1. methylated amorphous SiO₂ with 2.8 Si-CH₃/nm² and 1.4 OH/nm² (model of SiOCH), reaction O-H* + HfCpCl3 → O-Hf(C5H5)Cl2* + HCl (HfCpCl3 = trichloro(cyclopentadienyl)hafnium), cell footprint 1.45 nm²: r²SCAN+rVV10 (remark: one patch of a glass that a learned potential made; the slab may have a lower form) H-Cl distance at the transition state (a bond that the reaction forms) 1.44 Å, Hf-O distance at the transition state (a bond that the reaction forms) 2.05 Å, O-H distance at the transition state (a bond that the reaction breaks) 1.34 Å, Hf-Cl distance at the transition state (a bond that the reaction breaks) 2.95 Å, lower bound on the transition state's imaginary frequency 282 cm-1, zero-point correction to the transition-state energy (relative to the separated reactants) -0.10 eV